Simulation summary

## Ag$_{15}$InAl$_{16}$Te$_{8}$S$_{24}$ (space group P1)
r2SCANh results
calculated bandgap: 1.91 eV

## Na$_{3}$MgAlSnO$_{6}$ (space group C2)
r2SCAN results
calculated bandgap: 4.30 eV

## MgSnS$_{2}$ (space group Pnma)
HSE06+D3 results
calculated bandgap: 2.59 eV

## strontium gallate (SrGa$_{2}$O$_{4}$) (space group P2$_{1}$)
DD-r2SCANH with spin-orbit coupling results
calculated bandgap: 6.47 eV
expt.: SrGa2O4 (phase not stated): optical gap 4.7 eV (optical absorption)